DFT results

| Compound | Symmetry | Functional | Density of states within about 0.2 eV of the Fermi level [states/eV per atom] | Mean Fermi velocity [10⁵ m/s] | Shear modulus (Hill average) [GPa] | Young's modulus (Hill average) [GPa] | Elastic constant C11 [GPa] | Elastic constant C12 [GPa] |
|---|---|---|---|---|---|---|---|---|
| ZrAgAl₂ | No. 123 | HSE06 | 0.302 | 7.201 | 63.73 | 160.2 | 177.5 | 79.96 |